Computed values

Within rev-vdW-DF2, the band of the C-C stretch of CH bonded to two C and Hf (mixed with the skeletal bend at Hf bonded to five C and three N; the lower in wavenumber of 2 such; one mode per cell) at the reacting site after the step N-H* + HfCp(NMe2)3 → N-Hf(C5H5)(NMe2)2* + HNMe2 on β-Si3N4(0001) with 6.0 NH2 and 6.0 NH per nm² (1.5 nm² cell) (remark: such values missed their lab check in r2SCAN+rVV10; the product may have lower forms) is found to have a harm. freq. of 1127 cm-1.